Computed values

crystal, symmetry, method, V/N [Å³ per atom]
rhombohedral K2CaGeCl6, No. 146, r²SCAN+rVV10, 28.1
hexagonal MgAu2Zn, No. 194, r²SCAN, 17.9
LiZrPtAl, F-43m, r²SCAN, 15.9
triclinic NaDyP2S6, No. 2, r²SCAN, 22.6
rhombohedral Li3Tl(NO3)4, No. 155, r²SCAN, 11.4
monoclinic Ru2TeSe3, No. 6, r²SCAN+rVV10, 21.0
YRh4Sn3, R-3m, r²SCAN, 17.9
orthorhombic Mg3Ag3In2, No. 59, r²SCAN, 19.5
monoclinic Tl2InSe3, No. 15, r²SCAN+rVV10, 27.2
Mn3FeN4, I-42m, r²SCAN, 11.0
monoclinic Sc3Fe2Si4, No. 12, r²SCAN, 15.7
monoclinic La2Pd2Au3, No. 12, r²SCAN, 21.7
tetragonal TiNbMoZn, No. 99, r²SCAN, 16.0
monoclinic Pd8ZnSe2, No. 8, r²SCAN, 15.7
trigonal CsNaAg2Se2, No. 164, r²SCAN+rVV10, 26.1
orthorhombic V12Ga3Si, No. 47, r²SCAN, 13.4
tetragonal Mn2HfGe4O12, No. 125, r²SCAN+U, 11.9
orthorhombic K2U2Se5, No. 64, r²SCAN+rVV10, 27.7
orthorhombic Fe3RhPt4, No. 51, r²SCAN, 14.1
PrCo12B6, R-3m, r²SCAN, 9.9
rhombohedral SrPd2Zn, No. 166, r²SCAN, 19.2
triclinic C12H11ClN4O, No. 2, r²SCAN+rVV10, 9.9
Ba2AuIn, P4/mmm, r²SCAN, 35.1
tetragonal TlAgSrF6, No. 102, r²SCAN, 17.7
monoclinic Li3Mn2TiSe6, No. 12, r²SCAN, 19.2
rhombohedral Co3Zn2Ge2, No. 166, r²SCAN, 12.6
AlTiNbO6, P42nm, r²SCAN, 10.3
monoclinic C12H8Cu2N4S3, No. 13, r²SCAN+rVV10, 12.2
monoclinic Sb5Se5S2, No. 12, r²SCAN+rVV10, 27.0
tetragonal Sr2MgGa3Sn4, No. 115, r²SCAN, 26.8
orthorhombic Tl2Sr3O6, No. 55, r²SCAN, 16.0
hexagonal Ir5B4, No. 194, r²SCAN, 11.1